{"formula": "amorphous-phase InGaZnO₄", "case": "O atom (neighbours Ga at 1.95 Å (which has 4 O), In at 2.15 Å (5 O), In at 2.20 Å (5 O), In at 2.31 Å (5 O)), defect-free, quenched sample 1, 1 eV broadening, energy scale calibrated to ZnO's measured peak", "xc": "LAK with a full core hole on r2SCAN geometries", "remark": "not checked against measurements; a learned potential made the glass", "peak cross-section of the O K-edge absorption (1st of 3 peaks) [Mb]": 1.16, "peak cross-section of the O K-edge absorption (2nd of 3 peaks) [Mb]": 0.57, "peak cross-section of the O K-edge absorption (3rd of 3 peaks) [Mb]": 0.38}
{"formula": "quartz (silica)", "sg": "P3₂21", "case": "F-H pair (F_O–Hᵢ), charge 0, C1 symmetry, local vibrational mode: the 3rd highest of 4, mainly a stretch of Si-F, in a phonon gap", "xc": "r2SCAN", "share of the mode's kinetic energy (on the defect's F)": 0.46, "share of the mode's kinetic energy (on a Si 1.58 Å from the defect's F)": 0.43, "angle of the motion from the c axis (for the defect's F) [degrees]": 48}